Calculated properties

Mg$_2$Au$_4$SeS$_7$ in P1, No. 1; DFT-LDA (remark: doubtful: it includes the strain energy of another functional's geometry); MgAu$_2$Se$_4$–MgAu$_2$S$_4$ mixing energy (I41/a endmembers as reference) 2.938 meV/atom